According to r2SCAN, a regular Al atom (as a self-trapping site) near the interface of amorphous Al2O3 on amorphous InGa3Zn2O8 (1.9 Å into the amorphous Al2O3 from interface 2, at a site bonded to 4 O, Fermi level at the VBM of amorphous InGa3Zn2O8) (remark: one site in one model; not checked against measurements) has a formation energy from the neutral site as built (charge 0) of 0.00 eV.
At the r2SCAN level, a regular Hf atom (as a self-trapping site) near the interface of HfO2/nitrided SiO2 on Si(001) (3.3 Å into the amorphous HfO2 from interface 3, the second interface of SiO2 with HfO2, at a site bonded to 5 O, Fermi level at the VBM of Si) (remark: one site in one model; not checked against measurements) shows a formation energy from the neutral site as built (charge 0) of 0.00 eV.